Tantalum diffusing interstitially in hexagonal TiB<sub>2</sub> (space group P6/mmm) was studied in r2SCAN meta-GGA, where its Bader charge of Ta (at the transition state) equals 0.58 e, its magnetic moment of Ta (at the transition state) equals 0 μB, its relaxation volume (at the transition state) equals 27.6 Å³, its shortest Ta-Ti distance (at the transition state) equals 1.98 Å and its shortest Ta-B distance (at the transition state) equals 2.03 Å.

Within r2SCAN meta-GGA, vacancy-mediated migration of tantalum in orthorhombic Mo<sub>2</sub>C (space group Pbcn) (Mo-site substitution plus Mo vacancy, a < c < b cell convention) is found to have a Bader charge of Ta (in the lowest state) of 1.35 e, a magnetic moment of Ta (in the lowest state) of 0 μB, a relaxation volume (in the lowest state) of -2.4 Å³ and a shortest Ta-C distance (in the lowest state) of 2.13 Å.